First-principles data

## uncovered (110) face of molybdenum, surface Mo atom (bonded to H and 10 Mo; 0.1 Å above the adsorbate-free surface's top heavy atom) beside intact adsorbed (3-aminopropyl)triethoxysilane, coverage 0.65 per nm²
r²SCAN ΔSCF on r²SCAN+rVV10 geometries results
remark: its lab check passed, but had no case like this
Mo 3d5/2 core-level binding energy relative to E<sub>F</sub> (calibrated against one experimental peak): 227.67 eV
E<sub>B</sub>(Mo 3d5/2) − E<sub>B</sub>(substrate Mo 3d5/2): -0.22 eV
initial-state contribution to the Mo 3d5/2 core-level shift relative to the substrate peak: -0.11 eV
final-state (screening) contribution to the Mo 3d5/2 binding energy shift from the substrate line: -0.11 eV